Computed values

Calculations on the etch step (*As)2(*AsH)GaF → the surface without it + GaF(g) (GaF leaving; once the site has reacted with 1 HF) on bare GaAs(110) (1.35 nm² cell) with r²SCAN+rVV10 (remark: a structure isn't fully relaxed; it's only for a move to another site; the saddle may be that of another motion; charges from the smooth valence density) yield a net atomic charge of the reacting Ga in the TS from Bader analysis of 0.90 e.

Calculations on the reaction H2(g) + Cl* → H* + HCl(g) (exchange with a surface group; the molecule's H atom bonds to the surface group's Cl atom, and the rest of the molecule stays on the surface) at a surface Ga atom on GaP(110) slab, otherwise clean (a neighbouring P bears H, 1.25 nm² cell) with r²SCAN+rVV10 (remark: the saddle covers only part of the step; charges from the smooth valence density) yield a Bader charge Q_B (reacting Ga, TS) of 0.94 e and a Bader charge Q_B (reacting Cl, TS) of -0.62 e.

With r²SCAN+rVV10, we obtain for the ligand transfer F* + SiHCl(CH3)2 → Cl* + SiHF(CH3)2, which hands Cl to a top Ga atom (originally bonded to 3 N and 3 F) on 3/4-ML F-covered GaN(0001) (ML = one F per top Ga) (1.40 nm² cell) (remark: the polar slab has an unscreened field) a TS Bader partial charge on the reacting Ga atom of 1.83 e, a TS Bader partial charge on the reacting F atom of -0.78 e, a TS Bader partial charge on the reacting Si atom of 2.88 e and a TS Bader partial charge on the reacting Cl atom of -0.73 e.

Calculations on the etch step *SbH + HBr(g) → Br (on 1 Ga) + *SbH-H (HBr splitting its H-Br bond; once the site has reacted with 1 HBr) on pristine GaSb(110) (1.58 nm² cell) with r²SCAN+rVV10 (remark: charges from the smooth valence density) yield a net atomic charge of the reacting Ga in the TS from Bader analysis of 0.52 e, a net atomic charge of the reacting Sb in the TS from Bader analysis of 0.09 e, a net atomic charge of the reacting Br in the TS from Bader analysis of -0.40 e and a net atomic charge of the reacting H in the TS from Bader analysis of 0.01 e.